Simulation summary

The reaction pyridine → C5H4N* + H* (by C-H scission) on (0001) surface of wurtzite CoO bearing 5.7 bridging OH groups per square nanometre, representing cobalt native oxide (1.40 nm² supercell, gas pressure 10 Pa) was studied in transition-state theory on optB88-vdW//r²SCAN+rVV10 (remark: r2SCAN+rVV10 missed its lab check on sticking probabilities; a lower path may exist; includes a rearrangement of the surface; other bonds change too; this method nearly closes the oxide's gap), where its Arrhenius activation energy referenced to the adsorbed state at 250 °C equals 0.84 eV, its log10 of the forward rate constant from the adsorbed state (s⁻¹) at 250 °C equals 4.8 and its log10 of the site-normalized forward reaction rate in s⁻¹ at 250 °C, treating the reaction as irreversible equals 2.9. The reaction N-H* + HfCl4 → N-HfCl3* + HCl at a full inhibitor layer of dichlorodimethylsilane (bound by SiMe2Cl2 + H* → SiC2H6Cl* + HCl; 2.6 per nm²), less one molecule per cell, on amorphous Si3N4 surface with 4.3 NH2 nm⁻² and 4.3 NH nm⁻² (1.16 nm² supercell, gas pressure 10 Pa) was studied in transition-state theory on rev-vdW-DF2//r²SCAN+rVV10 (remark: not checked against measurements; from a constrained structure, not a true saddle; its edge-sharing tetrahedra may be unusually reactive; one patch of a glass that a learned potential made; the products lie above the transition state; the slab has a lower form; with estimated vibrations), where its Arrhenius activation energy referenced to the adsorbed state at 250 °C equals 1.06 eV, its log10 of the forward rate constant from the adsorbed state (s⁻¹) at 250 °C equals 2.9 and its log10 of the fraction of impinging molecules that react at 250 °C equals -3.0. The reaction Ru(tmm)(CO)3 → Ru(CO)3* + tmm* (Ru(tmm)(CO)3 = tricarbonyl(trimethylenemethane)ruthenium) at a full inhibitor layer of benzenethiol (bound by PhSH → C6H5S* + ½ H2; 5.4 per nm²), less one molecule per cell, on bare Cu(111) (1.48 nm² cell, gas at 10 Pa) was studied in transition-state theory on r²SCAN+rVV10 (remark: not checked against measurements; a lower path may exist; from a constrained structure, not a true saddle; includes a rearrangement of the surface; the inhibitors move aside, over an unknown barrier; the top may be a constrained point on the way into the layer; with estimated vibrations), where its Arrhenius activation energy referenced to the adsorbed state at 250 °C equals 4.09 eV, its log10(ν / s⁻¹) of the reaction out of the adsorbed state at 250 °C equals 13.0, its log10 of the forward rate constant from the adsorbed state (s⁻¹) at 250 °C equals -26.3 and its log10 of the fraction of impinging molecules that react at 250 °C equals -40.8. Within transition-state theory on optB88-vdW//r²SCAN+rVV10, the reaction Hf(NMe2)4 → Hf(NMe2)3* + NMe2* (Hf(NMe2)4 = tetrakis(dimethylamido)hafnium) at a full inhibitor layer of acetic acid (bound by AcOH → C2H3O2* + ½ H2; 6.8 per nm²), less one molecule per cell, on bare Co(0001) surface (1.47 nm² supercell, gas pressure 10 Pa) (remark: not checked against measurements; from a constrained structure, not a true saddle; the top may be a constrained point on the way into the layer; with estimated vibrations) is found to have an Arrhenius activation energy referenced to the adsorbed state at 250 °C of 0.58 eV, a log10 of the forward rate constant from the adsorbed state (s⁻¹) at 250 °C of 6.4, a log kb (base 10, backward reaction, s⁻¹) at 250 °C of 9.1 and a log10 of the site-normalized forward reaction rate in s⁻¹ at 250 °C, treating the reaction as irreversible of -0.1. The reaction MoF6 → MoF5* + F* at a full inhibitor layer of acetylacetone (enol) (bound by Hacac → C5H7O2* + ½ H2; 2.7 per nm²) on bare W(110) surface (1.48 nm² supercell, gas pressure 10 Pa) was studied in transition-state theory on optB88-vdW//r²SCAN+rVV10 (remark: not checked against measurements; each molecule is taken to wait as the bound ion; from a constrained structure, not a true saddle; the adsorbed precursor is ionized, so this holds only at about one per cell; the inhibitors move aside, over an unknown barrier; the rate leaves out the wait in a deeper state, so may be far too fast; the top may be a constrained point on the way into the layer; with estimated vibrations), where its Arrhenius activation energy referenced to the adsorbed state at 400 °C equals 0.81 eV, its log10 of the forward rate constant from the adsorbed state (s⁻¹) at 400 °C equals 6.1 and its log10 of the site-normalized forward reaction rate in s⁻¹ at 400 °C, treating the reaction as irreversible equals 3.8. The reaction Ru(tmm)(CO)3 → Ru(tmm)(CO)2* + CO (Ru(tmm)(CO)3 = tricarbonyl(trimethylenemethane)ruthenium) at a full inhibitor layer of 3-hexyne (bound by hexyne + H* → C6H11*; 3.0 per nm²) on hydroxylated m-ZrO2(-111) surface (4.5 bridging OH/nm²) (1.33 nm² supercell, gas pressure 10 Pa) was studied in transition-state theory on r²SCAN+rVV10 (remark: not checked against measurements; from a constrained structure, not a true saddle; with estimated vibrations), where its Arrhenius activation energy referenced to the adsorbed state at 250 °C equals 4.29 eV, its log10(ν / s⁻¹) of the reaction out of the adsorbed state at 250 °C equals 12.9, its log10 of the forward rate constant from the adsorbed state (s⁻¹) at 250 °C equals -28.4 and its log10 of the fraction of impinging molecules that react at 250 °C equals -42.6. The reaction Mo(CO)5* + H2 → Mo(CO)5(H2) (which leaves the surface) on TiN(111), with a full layer of O in the places of the next N, and H on one O in three, carrying the product of Mo(CO)6 → Mo(CO)5* + CO (0.93 nm² cell, gas at 10 Pa) was studied in transition-state theory on rev-vdW-DF2//r²SCAN+rVV10 (remark: not checked against measurements; the precursor's own reaction is doubtful), where its Arrhenius activation energy referenced to the adsorbed state at 250 °C equals 0.81 eV, its log10 of the forward rate constant from the adsorbed state (s⁻¹) at 250 °C equals 4.4, its log kb (base 10, backward reaction, s⁻¹) at 250 °C equals 8.0 and its log10 of the fraction of impinging molecules that react at 250 °C equals -8.7. The reaction MoO2Cl2 → MoO2Cl* + Cl* on bare cubic TaN(100), distorted (1.54 nm² cell, gas at 10 Pa) was studied in transition-state theory on rev-vdW-DF2//r²SCAN+rVV10 (remark: this method missed its lab check on sticking probabilities; a higher saddle may lie on the way; a structure isn't fully relaxed; its electronic state is in doubt; the ideal slab's distortion is peculiar to this cell; the saddle may be that of another motion), where its Arrhenius activation energy referenced to the adsorbed state at 250 °C equals 0.90 eV, its log10 of the forward rate constant from the adsorbed state (s⁻¹) at 250 °C equals 4.1 and its log10 of the site-normalized forward reaction rate in s⁻¹ at 250 °C, treating the reaction as irreversible equals 3.8. Within transition-state theory on r²SCAN+rVV10, the reaction C3H9Si* + H2 → C3H10Si + H* at a full inhibitor layer of (dimethylamino)trimethylsilane (bound by SiMe3(NMe2) + H* → SiC3H9* + C2H7N; 0.7 per nm²) on amorphous SiO2 with a methylated surface, used as a model of SiOCH, having 2.8 Si-CH3 and 1.4 OH per square nanometer (1.45 nm² supercell, gas pressure 10 Pa) (remark: this method missed its lab check on layers' densities and losses; one patch of a glass that a learned potential made; the slab may have a lower form) is found to have an Arrhenius activation energy referenced to the adsorbed state at 250 °C of 2.55 eV, a log10(ν / s⁻¹) of the reaction out of the adsorbed state at 250 °C of 8.9, a log10 of the forward rate constant from the adsorbed state (s⁻¹) at 250 °C of -15.7, a log kb (base 10, backward reaction, s⁻¹) at 250 °C of -2.9, a kB T² d ln k_des/dT for the gaseous product at 250 °C of 0.35 eV and a log10 of the prefactor of desorption of the gaseous product in s⁻¹ at 250 °C of 15.7. The reaction SiH2(NEt2)2 → C8H21N2Si* + H* (by C-H scission; SiH2(NEt2)2 = bis(diethylamino)silane) at a full inhibitor layer of butanethiol (bound by BuSH → C4H9S* + ½ H2; 5.9 per nm²) on bare Mo(110) surface (1.54 nm² supercell, gas pressure 10 Pa) was studied in transition-state theory on optB88-vdW//r²SCAN+rVV10 (remark: not checked against measurements; from a constrained structure, not a true saddle; with estimated vibrations), where its Arrhenius activation energy referenced to the adsorbed state at 250 °C equals 5.07 eV, its log10 of the forward rate constant from the adsorbed state (s⁻¹) at 250 °C equals -37.1 and its log10 of the fraction of impinging molecules that react at 250 °C equals -50.2. Within transition-state theory on optB88-vdW//r²SCAN+rVV10, the reaction [C2H5O]* + MoO2Cl2 → Cl* + [C2H5O]MoO2Cl at a full inhibitor layer of ethanol (bound by EtOH + OH* → C2H5O* + H2O; 5.4 per nm²), less one molecule per cell, on a-Al2O3 with an OH site density of 7.2 sites/nm² (1.11 nm² supercell, gas pressure 10 Pa) (remark: not checked against measurements; one patch of a glass that a learned potential made; the slab has a lower form; with estimated vibrations) is found to have an Arrhenius activation energy referenced to the adsorbed state at 400 °C of 0.54 eV, a log10 of the forward rate constant from the adsorbed state (s⁻¹) at 400 °C of 9.4, a log kb (base 10, backward reaction, s⁻¹) at 400 °C of 10.7 and a log10 of the fraction of impinging molecules that react at 400 °C of -1.4. Within transition-state theory on r²SCAN+rVV10, the reaction C6H15O3Si* + H2O → Si(nPr)(OMe)3 + OH* at a full inhibitor layer of trimethoxy(propyl)silane (bound by Si(nPr)(OMe)3 → SiC6H15O3* + ½ H2; 1.9 per nm²) on bare Ru(0001) surface (1.57 nm² supercell, gas pressure 10 Pa) (remark: this method missed its lab check on layers' densities and losses) is found to have an Arrhenius activation energy referenced to the adsorbed state at 250 °C of 0.88 eV, a log10(ν / s⁻¹) of the reaction out of the adsorbed state at 250 °C of 12.5, a log10 of the forward rate constant from the adsorbed state (s⁻¹) at 250 °C of 4.1, a log kb (base 10, backward reaction, s⁻¹) at 250 °C of 1.1, a kB T² d ln k_des/dT for the gaseous product at 250 °C of 1.23 eV and a log10 of the prefactor of desorption of the gaseous product in s⁻¹ at 250 °C of 20.5.